According to HSE06 hybrid DFT, orthorhombic Sn2SrO5 (space group Cmcm, no. 63) has a theoretical band gap of 4.16 eV.
At the optB86b-vdW level, monoclinic ZnLaSb2 (space group P21/c, no. 14) shows an energy of formation of -0.71 eV per atom.
At the r2SCAN meta-GGA level, trigonal In3AgHo2 (space group P3m1, no. 156) shows a density of 8.88 g/cm³, an energy above competing phases of -12 meV/atom and a states at Fermi level of 0.17 per eV per atom.
According to DD-RSH-CAM, trigonal HfDyN2I (space group P3m1, no. 156) (remark: 4f levels left out) has a theoretical excess of the least direct gap over the band gap by DD-RSH-CAM of 1.14 eV.
According to isotropic Eliashberg theory in r2SCAN, tetragonal Al2NiNb5 (space group I4/mcm, no. 140) (spin-orbit: if heavy) has a superconducting temperature by isotropic Eliashberg theory in r2SCAN, with any correction for spin-orbit coupling of 1.4 K.
According to r2SCAN+DMFT at 600 K with a fixed double counting, paramagnetic, with an assumed rate for phonons, spinel V3O4 (double counting: fixed, bands: r2scan, kelvin: 600) has a paramagnet's resistivity at 600 K by DMFT of 687 μΩ cm and a paramagnet's Seebeck coefficient at 600 K by DMFT of 57 μV/K.
At the r2SCAN meta-GGA level, tetragonal SnZnTeO6 (space group P42nm, no. 102) shows a bulk modulus of 189 GPa.
At the HSE06 hybrid DFT level, monoclinic SnHfCa2N4 (space group C2/m, no. 12) shows a least vertical distance from the electrons' band to the next, near its edge, in HSE06, up to 5 eV of 0.68 eV and a limited density-of-states mass of the electrons in HSE06 of 0.58 mₑ.
According to Meep, on r2SCAN with the gap of HSE06, baddeleyite TiO2 has an efficiency of a flat lens's zone at 532 nm of 65 %.
At the r2SCAN meta-GGA level, the (100) surface of perovskite TiGdO3 shows a surface energy of 1.33 J/m².
In the lab, CoO (Fm-3m) shows an ordered moment of 3.8 μB (NaCl type, for Co, extrapolated to 0 K). According to r2SCAN meta-GGA, rock-salt CoO (space group Fm-3m) has a largest atomic moment of 2.51 μB and a magnetisation of 0.00 T.
At the AMSET without the carriers' screening of phonons (r2SCAN's bands fitted to HSE06's, with spin-orbit coupling) level, Cd2Sn3O8 (space group C2/m) (temperature: 900, bands: hse06, carriers: electrons, doping: 19) shows a Seebeck coefficient with 10¹⁹ electrons per cm³ at 900 K by AMSET of -259 μV/K, a peak power factor with electrons at 900 K by AMSET of 2.7 μW/(cm K²), a peak power factor with electrons at 900 K by AMSET along the best axis of 2.8 μW/(cm K²), a ratio of the best axis's peak power factor with electrons at 900 K by AMSET to the worst axis's at that doping of 1.2 and a peak figure of merit with electrons at 900 K for an assumed lattice of 0.20.
According to r2SCAN meta-GGA, the (3-1-21) surface of rhombohedral Ni4Co3Si13As (space group R3, no. 146) (non-spin-polarized) has a surface energy of 1.26 J/m².
At the r2SCANh level, GaPa3N6 (space group Cmc21) (remark: without LO-TO splitting) shows a top optical phonon of 733 cm⁻¹.
At the r2SCAN meta-GGA level, the (311) surface of orthorhombic Ta2CaO6 (space group Pbcn, no. 60) shows a surface energy of 1.08 J/m².
At the r2SCAN+rVV10 level, the (101) surface of Cs6Ta5ReOCl2F32 (space group P1) shows a surface energy of 0.16 J/m².
At the r2SCAN meta-GGA level, triclinic Ac8Y7TmO24 (space group P1, no. 1) shows a shear modulus of 56 GPa and a Young's modulus of 148 GPa.
At the r2SCAN meta-GGA level, orthorhombic IrCoMgS4 (space group Imma, no. 74) shows a density of 5.43 g/cm³, an energy above competing phases of 60 meV/atom and a cohesive energy of 4.42 eV/atom.
At the r2SCAN+rVV10 level, orthorhombic In2CsSb2 (space group Immm, no. 71) shows a Young's modulus of 21 GPa.
According to HSE06 hybrid DFT, Gd2CoIrB4 (space group P21/m) has a theoretical least direct gap of 0.85 eV.
At the r2SCAN+rVV10 level, tetragonal Sc3Te2Se (space group I4/mmm, no. 139) shows a theoretical band gap of 0.00 eV.
At the r2SCAN meta-GGA level, tetragonal ZnW3V6 (space group P4/mmm, no. 123) shows an energy of formation of -0.04 eV per atom.
According to Boltzmann equation in r2SCAN+D4, trigonal WSeS (space group P-3m1, no. 164) (temperature: 300) has a mean lattice thermal conductivity at 300 K by the Boltzmann equation in r2SCAN of 71.67 W/(m K), a lattice thermal conductivity in its worst direction at 300 K by the Boltzmann equation in r2SCAN of 0.58 W/(m K), a ratio of the lattice thermal conductivity in r2SCAN with dispersion forces at 300 K in the best direction to that in the worst of 183.4, a mean width of the phonons, as a share of their frequency, in r2SCAN with dispersion forces at 300 K of 0.2 % and a share of the lattice thermal conductivity that is tunnelling between modes at 300 K by the Boltzmann equation in r2SCAN of 0.00 %.
At the r2SCAN meta-GGA level, orthorhombic ordered Sn0.25Ge0.75B3 (space group Ima2, no. 46) shows a net moment of 0.00 μB per atom.
At the phonons alone in PBEsol, at 300 K level, tetragonal Al2Zn2Ag5Ru6Ge3 (space group P4/mmm, no. 123) shows a mean free path of electrons at 300 K of 11.1 nm.
According to r2SCAN+rVV10, the (110) surface of half-Heusler HfIrBi (space group F-43m) has a surface energy of 1.76 J/m².
At the r2SCAN+rVV10 level, triclinic SnCa2SiO4Br2 (space group P-1, no. 2) shows a shear modulus of 14 GPa and a Young's modulus of 38 GPa.
According to Boltzmann equation in the hybrid HSE06, monoclinic Mo2InAgO8 (space group P2/c, no. 13) (temperature: 300) has a mean lattice thermal conductivity at 300 K by the Boltzmann equation in HSE06 of 1.48 W/(m K), a lattice thermal conductivity in its worst direction at 300 K by the Boltzmann equation in HSE06 of 0.95 W/(m K), a ratio of the best direction's lattice thermal conductivity to the worst's at 300 K by the Boltzmann equation in HSE06 of 2.48, a mean width of the phonons, as a share of their frequency, at 300 K by the Boltzmann equation in HSE06 of 3.30 % and a share of the lattice thermal conductivity that is tunnelling between modes at 300 K by the Boltzmann equation in HSE06 of 25.93 %.
At the DFT (PBEsol) level, triclinic GaCsSi7Te12 (space group P1, no. 1) shows a shear modulus of 3 GPa and a Young's modulus of 7 GPa.
According to r2SCAN meta-GGA, Zn2CoGa3O8 (space group R-3m) has a net moment of 0.00 μB per atom.
At the r2SCAN+rVV10 level, TlTaS3 (space group Pnma) (temperature: 300) shows a lattice thermal conductivity along c at 300 K by the Boltzmann equation in r2SCAN of 0.55 W/(m K).
At the HSE06 hybrid DFT level, Pb3WN4 (space group I-43m) shows a theoretical band gap of 1.55 eV.